First-principles data

Formula; Symmetry; Case; Theory; Result
Ti3Pb2O8; C2/m; +1.5% (010) biaxial strain; SCAN0; calculated energy band gap 4.01 eV
ZnHfO3; R3c; -; PBEsol; Debye temperature (elastic) 445.0 K